r²SCAN run on trigonal Mg3Cu2Zn2P4 (P-3m1, no. 164), -2.4% uniaxial strain along [11-20], other dimensions held finished: mean nearest-neighbour (NN) spacing = 2.421 angstrom, minimum distance from Zn to its nearest neighbors = 2.369 angstrom, distance from Zn to its farthest first-shell neighbor = 2.824 angstrom